Computed values

At the hybrid DFT (HSE06) level, ordered CdTe0.5Se0.5 (space group Pmc21, no. 26) shows a magnetic moment per atom of 0.00 Bohr magnetons per atom. At the r2SCAN+rVV10 level, the (0001) surface of Ga3Si4S3 (space group P3m1, no. 156) shows a γ_surf of 0.13 J m-2. According to DFT (r2SCAN), RuTa4N3 (space group P-6m2, no. 187) has a volume of 12.1 Å³ per atom. At the r2SCANh level, RaCu16Hg7Ge8S32 (space group P-42m, no. 111) shows a D_calc of 5.46 g/cc and an energy relative to competing phases of 21 meV atom⁻¹. According to r2SCAN+D4, CdP2O6N2H6 (space group P-3, no. 147) has a D_calc of 3.16 g/cc and an energy relative to competing phases of 18 meV atom⁻¹. At the DFT (PBEsol) level, Bi12TeO20 (space group I23, no. 197) shows a D_calc of 9.14 g/cc and an energy relative to competing phases of 45 meV atom⁻¹. According to hybrid DFT (HSE06), BaPbS2 (space group I41/amd, no. 141) has a computed direct gap E_g^dir of 2.43 eV. According to r2SCAN+rVV10, the (001) surface of K2Zn21Se22 (space group P-4m2, no. 115) has an E_vac − E_VBM (semilocal DFT) of 1.61 eV and a semi-local DFT electron affinity (EA) of -0.06 eV. According to DFT (r2SCAN), Y4ON3 (space group Pm-3m) has a D_calc of 5.97 g/cc, an energy relative to competing phases of 14 meV atom⁻¹, an atomization energy per atom of 6.51 eV per atom and a DOS(E_F) of 0.15 per eV per atom. According to DFT (r2SCAN), TlIn11Th2(BO3)14 (space group R-3) has an energy relative to competing phases of 35 meV atom⁻¹. According to DFT (r2SCAN), the (10-10) surface of Co4Al5Si (space group P3m1, no. 156) has a γ_surf of 1.88 J m-2. At the DFT (r2SCAN) level, La3Th2Ge3 (space group P63/mcm, no. 193) shows a shear elastic modulus of 30 GPa and an elastic modulus of 77 GPa.